At the DFT-LDA level, VSnS4 [P2/m] shows a magnetization M of 0.1 μ_B/atom.

According to WC, Al3MnNi4 [Im-3m] (remark: not the ground state) has a magnetization M of 0.5 μ_B/atom.

At the WC level, the (100) surface of MnSnGe [P4/nmm] (10.8 Å film) (remark: not the ground state) shows a magnetization M of 1.0 μ_B/atom.

At the AM05 level, L12 CoPd3 shows a magnetization M of 0.8 μ_B/atom. Measurements on CoPd3 (phase not stated) find a saturation moment per atom of 0.84 μB.

According to GGA-PBEsol, a (11-20) slab of AuMn2NiSb2 [R3m] (6.4 Å slab) has a magnetization M of 1.4 μ_B/atom.

According to GGA-PBE, the (110) surface of L10 NiPt [P4/mmm] (7.7 Å film) has a magnetization M of 0.5 μ_B/atom.

According to r²SCAN, Fe6CoPtPd2Ni2 [Cm] has a magnetization M of 1.8 μ_B/atom.

According to GGA-PBE, a (100) film of Fe2Ni3 (about 7 Å thick ({211} on the underlying cubic axes), with Mn for the outermost Fe) has a magnetization M of 1.7 μ_B/atom.

At the DFT-LDA level, CuFe3 [Pm-3m] shows a magnetization M of 1.3 μ_B/atom.

At the r²SCAN level, a (111) slab of Au3Cr [Pm-3m] (7.0 Å slab) shows a magnetization M of 1.1 μ_B/atom.

According to WC, a (11-20) slab of MnO2Zn [P-6m2] (5.3 Å slab) (remark: not the ground state) has a magnetization M of 1.2 μ_B/atom.

At the GGA-PBEsol level, a (111) slab of fcc nickel (10.0 Å slab) (remark: doubtful) shows a magnetization M of 0.6 μ_B/atom.